Computed values

- α-cristobalite SiO2(101) with 4.9 single silanols per nm², band of the bend of OH bonded to Si (mixed with the Si-O stretch of OH bonded to Si; motion of the slab's own bonds; one mode per cell) at the reacting site before the step O-MoCl3(OH)* + H2O → O-MoCl2(OH)2* + HCl (earlier: MoCl5 binds at O-H and loses Cl as HCl, then H2O replaces the grafted group's Cl with OH, releasing HCl), 1.6 nm² cell: r2SCAN+rVV10 share of the assigned vibration in the band 40 %
- 2×1-reconstructed (100) face of silicon with one hydrogen atom chemisorbed on every dimer atom, band of the bend of CH bonded to two C and Ru (mixed with the C-C stretch of CH bonded to two C and Ru; the 2nd highest in wavenumber of 5 such; 2 modes per cell) at the reacting site after the step Si-H* + Ru(EtCp)(dmpd) → Si-Ru(EtCp)* + Hdmpd (dmpd = 2,4-dimethylpentadienyl), 1.2 nm² supercell: r2SCAN+rVV10 (remark: the product may have lower forms) share of the assigned vibration in the band 44 %